First-principles data

| Formula | Symmetry | Theory | Remark | Formation energy referenced to the Cm phases of SnSi2 and CSi2 [meV per atom] |
|---|---|---|---|---|
| SnCSi4 | P1 | r2SCAN | doubtful: it includes the strain energy of another functional's geometry | 48.42 |